Q: What does SevenNet-l3i5 (machine-learned potential) give for rhombohedral B2NP (R3m, rhombohedral) (+0.75% isotropic strain within the (0001) plane)?
A: The volume per atom is 8.4 Å³ per atom.